Simulation summary

According to vdW-DF-C09, CBr3F3Si [C2/m] (on the lattice of CCl3F3Si) has a theoretical smallest direct gap of 4.481 eV.
According to MACE-MPA-0 (machine-learned potential), Sc2MgGeN4 [#121] (-1% axial strain in the [100] direction) has an energy relative to the unstrained cell of 0.316 meV/atom and a uniaxial stress, positive in tension of -0.753 GPa.
According to GGA-PBEsol, Al4B3As7 [#44] has a volume of 19 Å³ per atom.
At the r²SCAN level, Hf2TaZrS8 [P3m1] (remark: doubtful: it includes the strain energy of another functional's geometry) shows a formation energy of -1.6 eV per atom.
According to optB88-vdW, In2KAgO2 [#8] (remark: doubtful: it relaxed to a cell whose proportions differ from the given one's by over 8%) has a density of states within about 0.2 eV of the Fermi level of 0.204 states/eV per atom.
At the BLYP level, Ni2MoZrSi4 [#99] (remark: doubtful: it includes the strain energy of another functional's geometry) shows a formation energy of -0.3 eV per atom.
At the revTPSS level, RuSr2S4 [#139] (pressure: 4 GPa) shows a volume of 22 Å³ per atom.
According to rVV10, InSe [#12] (+2% axial strain in the [100] direction) (remark: doubtful: it relaxed to a cell whose proportions differ from the given one's by over 8%) has a volume of 28 Å³ per atom.
At the SevenNet-l3i5 (machine-learned potential) level, TiSiO4 [#216] shows a lowest optical phonon at the zone centre (negative if imaginary) of 30.31 cm⁻¹.
At the r²SCAN+rVV10 level, Ca2LaInSi [I4mm] (-1% biaxial strain in the (001) plane) shows a density of states within about 0.2 eV of the Fermi level of 0.927 states/eV per atom.
According to GGA-PBEsol, GaInPAs [Ima2] has an energy relative to the Pmm2 order of 6.188 meV/atom.
At the GGA-PBEsol level, Zn2SnGeN4 [Pmn21] shows a theoretical smallest direct gap of 0.638 eV.